{"compound": "ordered ZnS0.5Te0.5", "space_group": "Cm", "system": "neutral hydrogen interstitial (H_i), 36-atom cell", "method": "r2SCAN meta-GGA", "calculated widest gap near the Fermi level [eV]": 1.123, "calculated gap between filled and empty levels [eV]": 0.000, "measured": "undoped ZnS0.5Te0.5 (alloy): band gap = 2.36 eV"}
{"compound": "TaNbCN", "space_group": "P3m1", "system": "(11-20) surface, 8.9 Å film", "method": "GGA-PBEsol", "work function [eV]": 4.26}